| formula | space group | theory | stabilization energy of the best altermagnetic state over the best non-altermagnetic state [meV per magnetic atom] |
|---|---|---|---|
| MnFeIn₂O₆ | #14 | DFT-r2SCAN | -16.9 |